Within r2SCAN+rVV10//rev-vdW-DF2, CH3C(CH)(O)C(CH)CH2 adsorbed on Ru(10-11) (remark: the same calculation in rev-vdW-DF2 missed its lab check) is found to have a formation energy (gas-phase references: CH₄, H₂O, H₂) of 5.22 eV.
TaCp(CO)3 adsorbed on Si-terminated TaSi2(10-12) was studied in rev-vdW-DF2 (remark: the surface itself rearranges), where its net Bader charge of the adsorbate equals -0.88 e, its adsorption-induced work function change at a coverage of one adsorbate per 2.04 nm² equals -0.56 eV and its wavenumber of the stiffest harmonic adsorbate mode equals 3158 cm^-1.
Within ωB97M-V/SMD//B3LYP-D4, OH⁻ attack on the H-rich nitride or polysilazane model cluster SiH(NH₂)₂-NHSiH₃ in water with rupture of the Si–N bond (associative attack at 1 molar etchant, with 3 more water molecules included explicitly) (remark: this method missed its lab check; the change with temperature is unreliable; ωB97M-V's Si-N barriers are far below those from measured etch rates) is found to have an activation free energy at 80 °C (largest rise from the reactants or any earlier minimum) of 68.9 kJ mol⁻¹ and a base-10 logarithm of the per-bond Eyring rate in s⁻¹ at 80 °C and an etchant concentration of 1 mol L⁻¹ of 2.7.
Within PBEsol ΔSCF on HSE06 geometries, a Si atom (bonded to 4 N at 1.69 to 1.77 Å; 5.4 Å into the amorphous Si3N4 from the interface) in a stack of GaN(11̄00) with an overlayer of Si₃N₄ (remark: atoms' shifts narrowly missed their lab check; one small model of the interface; the frozen core made Si's shifts 12% too large in test molecules) is found to have a ΔBE(Si 2p) vs. the amorphous Si₃N₄ interior mean of 0.02 eV, an initial-state (IS) term of the Si 2p core-level shift (CLS) with the mean line inside the amorphous Si₃N₄ taken as zero of -0.03 eV and a final-state screening component of the Si 2p XPS shift from the mean line in the bulk-like region of the amorphous Si₃N₄ of 0.05 eV.
Within DFT-HSE06, tetragonal (P42/nmc) Hf0.5Zr0.5O2 with Cd on 3.12% of the cation sites and compensating vacancies on 1.56% of the O sites (stress-free, one quasi-random Zr16Hf15CdO63 cell) (remark: not checked against measurements) is found to have a mean high-frequency relative permittivity of 4.57.
The reaction [C7H17NO2Si]H* + HfCl4 → [C7H17NO2Si]HfCl3* + HCl at a full inhibitor layer of (3-aminopropyl)triethoxysilane (bound by APTES + H* → SiC7H18NO2* + C2H6O; 1.4 per nm²) on OH-terminated amorphous SiO₂ (4.1 OH nm⁻²) (A = 1.45 nm², P = 10 Pa) was studied in transition-state theory on HSE06-D3(BJ)//r2SCAN+rVV10 (remark: not checked against measurements; from a constrained structure, not a true saddle; one patch of a glass that a learned potential made; the products lie above the transition state; the slab has a lower form; with estimated vibrations), where its log10(net TOF / s⁻¹) at 150 °C, without competing reactions equals -3.6, its log10(net TOF / s⁻¹) at 250 °C, without competing reactions equals -2.8 and its log10(net TOF / s⁻¹) at 350 °C, without competing reactions equals -2.4.
an individual Bi atom on the (111) surface of Ag was studied in r2SCAN+rVV10, where its shortest distance to an Ag atom at the most stable adsorption site equals 2.78 angstrom, its perpendicular height over the clean surface's highest atom, in the most favorable site equals 2.14 angstrom, its Bader charge at the preferred adsorption site equals 0.10 e, its unsigned Hirshfeld spin moment of the adatom in its ground-state adsorption site equals 0.00 μB and its energy in the hcp hollow less that in the fcc hollow equals 0.045 eV.
Within r2SCAN+rVV10//PBE0-D3(BJ), the gas-phase reaction SiCl2 → SiCl + Cl is found to have a 298 K enthalpy of reaction of 434.2 kJ mol⁻¹.
an individual K atom on the (100) surface of Cu was studied in r2SCAN+rVV10, where its shortest distance to an Cu atom at the most stable adsorption site equals 3.23 angstrom, its perpendicular height over the clean surface's highest atom, in the most favorable site equals 2.72 angstrom, its Bader charge at the preferred adsorption site equals 0.83 e and its unsigned Hirshfeld spin moment of the adatom in its ground-state adsorption site equals 0.00 μB.
D022 Al3Nb in I4/mmm (r2SCAN structure) was studied in PBEsol + Boltzmann transport with a constant mean free path (remark: the same calculation in r2SCAN missed its lab check; the mean Hall coefficient's sign depends on the scattering that is assumed), where its ordinary Hall coefficient R_0 at 295 K in a weak field parallel to a (negative for electron-like carriers) equals -7.06 ×10⁻¹⁰ m³/C, its ordinary weak-field Hall coefficient at 295 K with the field along the c axis (negative for electron-like carriers) equals 70.2 ×10⁻¹⁰ m³/C and its ordinary R_H at 295 K (low-field limit, directional average, negative if electron-like) equals 18.7 ×10⁻¹⁰ m³/C.
Within DFT-r2SCAN, wurtzite GaN with 4.17% Ca and 2.08% Ta on the cation sublattice (fully relaxed Ga₄₅Ca₂TaN₄₈ supercell, one special quasi-random structure) (remark: not checked against measurements) is found to have a longitudinal acoustic velocity along c (open circuit) of 7.71 km s⁻¹.
gaseous GaH2(OSiMe3)⁺ (doublet, cation of: dihydrido(trimethylsiloxo)gallium) was studied in ωB97X-D3(BJ), where its Ga–H distance (center to ligand) equals 1.544 angstrom, its gallium–oxygen distance equals 1.841 angstrom, its H-Ga-H bond angle equals 139 deg, its θ_min(H–Ga–O) equals 110 deg and its maximum H–Ga–O valence angle equals 111 deg.
Within RPBE//rev-vdW-DF2, BH₃* + Cl* -> BH₂* + HCl* on Rh (211) (remark: probably too high; no saddle, and the path may rise further; a reactant or product has no intact minimum) is found to have a maximum energy along the proposed reaction path, relative to the separately adsorbed reactants of 1.62 eV.
Within r2SCAN+rVV10, one Pt atom on free-standing monolayer 1H-MoS2 with one S vacancy in the upper face, at 2% biaxial tension (at the transition state for passing through) is found to have an out-of-plane position relative to the sheet center plane of -1.03 angstrom, a net Bader charge of Pt of -0.27 e, a local magnetic moment on the Pt atom from Hirshfeld partitioning of 0.04 μB, a M_tot of 0 μB, a nearest-neighbour Pt–S distance of 2.25 angstrom and a nearest-neighbour Pt–Mo distance of 2.40 angstrom.
Si2Cl6 adsorbed on Si(100)-(2×1), with one H on each dimer atom (1.18 nm² cell) was studied in ωB97M-V//r2SCAN+rVV10 (remark: not checked against measurements), where its molecular E_ads, negative for exothermic adsorption equals -0.64 eV.
Within PBE0-D3(BJ), gaseous SbMe2(NiPr2) is found to have a distance from the central Sb to the ligand C atom of 2.159 angstrom, a distance from the central Sb to the ligand N atom of 2.028 angstrom, an intrinsic atomic orbital charge on the central Sb of 0.86 e and a Bader charge of the central Sb atom of 1.28 e.
Within DFT-HSE06, an O vacancy near the interface of Al2O3 on Al0.25Ga0.75N(0001) (1.1 Å into the amorphous Al2O3 from interface 1, the Ga face, (0001), of Al0.25Ga0.75N against Al2O3, at a site bonded to 2 Al + 1 Ga) (remark: one site in one model) is found to have a total spin magnetic moment (q = +2) of 0.00 μB and a shortest Al–Al internuclear distance across the vacancy with defect charge q = +2 of 3.02 angstrom.
zirconium-doped wurtzite Zn₀.₆₇Mg₀.₃₃O (4.17% of the cation sites) with 4.17% compensating cation vacancies (fully relaxed Zn₂₈Mg₁₆Zr₂O₄₈ supercell, one special quasi-random structure) was studied in r2SCAN+rVV10, where its effective coordination of Zn atoms equals 4.0, its mean Zn bond length equals 1.970 angstrom, its effective coordination of Mg atoms equals 4.0, its mean Mg bond length equals 1.972 angstrom, its effective coordination of Zr atoms equals 4.6 and its mean Zr bond length equals 2.037 angstrom.
Within PBE0-D3(BJ) on r2SCAN+rVV10 geometries, the reaction Si-O + CH3OH → Si-OCH3 + H-O of one molecule with one Si-O bond in Si₂₇C₁₈O₄₅H₅₄ supercell representing low-k OSG (SiCOH) with 2 terminal methyls per 3 Si (lowest value found among bonds of this type) (remark: barely checked against measurements; the glass is a bond-switching model; probably about 0.2 eV too low, to judge by coupled cluster on molecules) is found to have an E_TS (vs. free gas + empty glass) of 0.80 eV.
An O atom (of a hydroxyl; neighbours Ga at 1.85 Å (which has 4 O), Ga at 1.94 Å (5 O); H at 1.008 Å; 1.01 Å from the defect) at interstitial H (charge +1; as a hydroxyl; nearest metals Ga at 2.2 Å, Ga at 2.3 Å, Ga at 2.6 Å, Ga at 2.9 Å and Ga at 2.9 Å) in Ga₂O₃ in the amorphous state (spectrum broadened by 1 eV, photon energies calibrated using the experimental ZnO peak) was studied in r2SCAN with half a core hole (remark: such values missed their lab check; a learned potential made the glass; includes a lasting rearrangement of the glass), where its rising-edge energy at 0.25 Mb in the O K-edge absorption spectrum equals 534.01 eV, its O K-edge absorption centroid position in the 528–548 eV window equals 540.85 eV, its O K-edge XANES peak energy (peak 1 of 2) equals 537.6 eV and its absorption peak position E_peak at the O K edge (peak 2 of 2) equals 541.4 eV.
Within DFT-r2SCAN, cubic Ta (tantalum) in Im3̄m (under [110] uniaxial compressive stress) is found to have an elastic strain energy per atom under a compressive strain of 0.8% of 0.6 meV per atom, an elastic strain energy per atom under a compressive strain of 2% of 4.1 meV per atom, an elastic strain energy per atom under a compressive strain of 4% of 16.4 meV per atom, an elastic strain energy per atom under a compressive strain of 6% of 35.9 meV per atom, an elastic strain energy per atom under a compressive strain of 8% of 59.6 meV per atom and an elastic strain energy per atom under a compressive strain of 10% of 88.1 meV per atom.
Within ωB97M-V/SMD//B3LYP-D4 with no outer waters, the aqueous conversion of [WO2(C2H3O2)(OH)3]²⁻ (distorted octahedral, singlet, ligand bound by 1 carboxyl O) to [WO3(C2H3O2)(OH)]²⁻ (trigonal bipyramidal, singlet, ligand bound by 1 carboxyl O) (balanced by liquid water; ligand, in any protonation state: acetate) (remark: not checked against measurements) is found to have a standard ΔG at 25 °C of -16.4 kJ mol⁻¹.
Within binary-encounter-Bethe (BEB) theory on Hartree-Fock orbitals with an ωB97M-V threshold, gaseous Nb(OH)4 (name: tetrahydroxoniobium) (remark: not checked against measurements; Hartree-Fock's electronic state may differ from DFT's) is found to have a total electron impact ionisation cross-section at 8 eV of 0.0963 Å², a total electron impact ionisation cross-section at 10 eV of 0.298 Å², a total electron impact ionisation cross-section at 12 eV of 0.472 Å², a total electron impact ionisation cross-section at 15 eV of 1.07 Å², a total electron impact ionisation cross-section at 20 eV of 3.14 Å² and a total electron impact ionisation cross-section at 30 eV of 6.58 Å².
Ca-doped tetragonal (P42/nmc) Hf₀.₅Zr₀.₅O₂ with Ca on 3.12% of cation sites and compensating vacancies on 1.56% of O sites (coherent with the (111) plane of the polar phase at 0% biaxial strain, in its own most stable orientation, one SQS supercell (Zr₁₆Hf₁₅CaO₆₃)) was studied in r2SCAN+rVV10, where its Z*(Ca), mean equals 2.53 e, its Z*(Hf), mean equals 5.27 e, its Z*(Zr), mean equals 5.39 e and its Z*(O), mean equals -2.66 e.